Simulation summary

[r2SCAN+U] rhombohedral CaCrTi(PO4)3 (R3c) (remark: without scattering by spins): a-axis lattice thermal conductivity κ_lat at 300 K (r2SCAN+U, phonon BTE) = 2.19 W/m-K, lattice contribution to the thermal conductivity along b at 300 K (Peierls–Boltzmann equation, r2SCAN with a Hubbard U correction) = 2.19 W/m-K, lattice thermal conductivity along the c axis at 300 K (BTE, r2SCAN+U) = 1.96 W/m-K, largest eigenvalue of κ_lat (r2SCAN+U, phonon BTE, T = 300 K) = 2.19 W/m-K, κ_l,avg (300 K, isotopically pure, BTE, r²SCAN+U) = 2.12 W/m-K
[r²SCAN] rhombohedral LiAl2B4N (R-3m): net magnetization = 0.00 μB per atom
[linear response in r2SCAN] cubic Zr6PbTe (Pm-3): electron-phonon interaction constant λ = 1.46
[r²SCAN] orthorhombic CoNiBe2 (Pmc2_1): site magnetic moment (max.) = 1.46 μB, saturation magnetization = 0.00 T, unsigned degree of spin polarisation at E_F = 0.00 %, E(lowest non-FM order) − E(FM) = -41 meV per magnetic atom
[r2SCAN+rVV10] tetragonal BeSiN2 (P-4m2): B_0 = 249 GPa
[r²SCAN] cubic LiAl5S8 (P4_332): formation energy per atom = -1.28 eV/atom
[r²SCAN] tetragonal PdPtSe2 (P4_2/m): mean atomic volume = 19.9 Å³/atom
[r²SCAN] AlSbO4 (Cmmm): average sound velocity v_m = 5.25 km/s, highest acoustic velocity v_max over all propagation directions = 10.22 km/s, speed of the slowest acoustic mode in its slowest direction = 3.45 km/s, polycrystalline acoustic impedance = 48.4 MRayl, Cahill minimum thermal conductivity κ_min at 300 K = 1.53 W/m-K
[r2SCAN+U] monoclinic Ag2NiPdO4 (P2/m): crystal density = 7.41 g cm⁻³, total DOS at the Fermi energy = 0.022 per eV per atom
[r²SCAN] trigonal Fe4NiPt (P3m1): site magnetic moment (max.) = 3.13 μB, saturation magnetization = 2.04 T, unsigned degree of spin polarisation at E_F = 74 %, E(lowest non-FM order) − E(FM) = 66 meV per magnetic atom
[r2SCAN+U] MgNiMnF6 (P42nm): B_0 = 107 GPa
[r²SCAN] orthorhombic CoPd5 (Cmmm): net magnetization = 0.66 μB per atom
[r²SCAN] monoclinic Cs2GaAlSe4 (C2): shear elastic modulus = 7 GPa, E = 18 GPa
[HSE06] Y3ScO6 (Ia-3): theoretical smallest direct gap = 5.40 eV, theoretical fundamental gap including spin–orbit effects = 5.39 eV, crystal density = 4.81 g cm⁻³, E_hull (compound itself excluded from the hull) = 28 meV per atom
[r²SCAN] LaRhAs (I41md), spin-orbit: if heavy: logarithmic average phonon frequency ω_log in r2SCAN, including any spin-orbit correction = 11.1 meV, clean-limit London penetration depth (r2SCAN, with any spin-orbit correction) = 82 nm, r2SCAN superconducting coherence length in the clean limit, including any spin-orbit correction = 179 nm, relative width of the superconducting gap distribution on the Fermi surface in r2SCAN, with any spin-orbit coupling correction = 26 %, λ⟨ω²⟩ (r2SCAN, with any SOC correction) = 111 meV²
[Boltzmann equation in r2SCAN] monoclinic Nd2Ti2O7 (P2_1), temperature: 300: κ_l,avg at T = 300 K (r²SCAN) = 2.93 W/m-K, minimum over directions of the lattice thermal conductivity κ_l at 300 K from r2SCAN Boltzmann transport = 1.94 W/m-K, lattice thermal conductivity anisotropy ratio κ_max/κ_min at 300 K (BTE, r2SCAN) = 1.90, mean fractional phonon linewidth ⟨Γ/ω⟩ at T = 300 K from r²SCAN = 2.7 %, fractional contribution of intermode tunnelling to κ_ph at T = 300 K from the phonon Boltzmann equation in r2SCAN = 25.00 %